DFT results

## Mg5SSeTe3 (R3m)
GGA-PBEsol results
electron effective mass: 0.20 m_0

## AlB$_5$Sb$_5$As (Pm, No. 6)
HSE results
electron effective mass: 0.33 m_0

## InCdZnPN$_4$ (Pc, No. 7)
r²SCAN+D4 results
electron effective mass: 0.23 m_0

## YSbO$_4$ (P2$_1$/c, No. 14)
r²SCAN results
electron effective mass: 0.44 m_0

## Zn$_2$Mg$_3$O$_5$ (C2/m, No. 12)
MS0 results
electron effective mass: 0.30 m_0

## MnCr2Se4 (P-1)
r²SCAN results
remark: doubtful
electron effective mass: 0.74 m_0

## Rb$_2$TeBrCl$_5$ (Cm, No. 8)
r²SCAN results
remark: doubtful
electron effective mass: 0.61 m_0

## Zn$_3$Mg$_2$O$_5$ (I$\bar{4}$m2, No. 119)
mBJ results
electron effective mass: 0.41 m_0

## HfLiNO (Pmmn, No. 59)
DFT-LDA results
electron effective mass: 0.57 m_0

## MoFr$_2$OBr$_5$ (I4mm, No. 107)
GGA-PBEsol results
electron effective mass: 1.33 m_0

## HgMgS$_2$ (I$\bar{4}$2d, No. 122)
HSE results
electron effective mass: 0.21 m_0

## Nb$_2$SrPb$_3$O$_9$ (P$\bar{3}$m1, No. 164)
SG4 results
electron effective mass: 0.51 m_0

## AlIn$_2$P$_2$Sb (Cm, No. 8)
r²SCAN results
electron effective mass: 0.10 m_0

## AlCdCrF$_6$ (P312, No. 149)
r²SCAN results
electron effective mass: 1.54 m_0

## PbLiNaGeS$_4$ (I$\bar{4}$, No. 82)
DFT-LDA results
electron effective mass: 0.38 m_0

## KCl, on the lattice of TlCl
GLLB-SC results
electron effective mass: 0.51 m_0
expt.: unstrained KCl (Fm-3m): electron mass 0.922 m_e (polaron mass, cyclotron resonance)

## GaCs$_2$AgF$_6$ (P$\bar{3}$m1, No. 164)
DFT-LDA results
electron effective mass: 0.56 m_0

## Cd4SSeTe2 (I-42m)
r²SCAN+D3(BJ)-ATM results
electron effective mass: 0.10 m_0

## CdHfN2 (P3m1)
HISS results
electron effective mass: 0.29 m_0

## RhAl$_2$Au$_3$S$_6$ (C2/m, No. 12)
GGA-PBEsol results
electron effective mass: 0.35 m_0

## AlCrCl$_6$ (R$\bar{3}$, No. 148)
HSE12s results
electron effective mass: 2.56 m_0

## Zn$_3$SeTe$_2$ (P3m1, No. 156)
mBJ results
electron effective mass: 0.20 m_0

## Na2ZnSiTe4 (I-4)
MS0 results
electron effective mass: 1.58 m_0

## Ga$_4$CdZnO$_8$ (C2/m, No. 12)
r²SCAN+D4 results
electron effective mass: 0.24 m_0

## ScAl2CNO (R-3m)
mBEEF results
electron effective mass: 0.93 m_0

## Ba$_2$CN$_2$Br$_2$ (C2/m, No. 12)
GGA-PBEsol results
electron effective mass: 0.42 m_0

## Ca$_4$As$_2$BrI (R$\bar{3}$m, No. 166)
AM05 results
electron effective mass: 0.45 m_0

## Sn$_2$Zn$_3$SiP$_6$ (C2, No. 5)
r²SCAN results
electron effective mass: 0.19 m_0

## BaTiN2 (P4/nmm, #129)
DFT-LDA results
remark: doubtful
electron effective mass: 0.23 m_0

## LaTlTe$_2$ (R3m, No. 160)
WC results
electron effective mass: 0.51 m_0

## BiLi$_4$K$_2$As (Pmm2, No. 25)
DFT-LDA results
remark: doubtful: the gap is so narrow that the bands may be inverted
electron effective mass: 0.12 m_0

## Sn4S5O (Cm)
r²SCAN+rVV10 results
electron effective mass: 0.81 m_0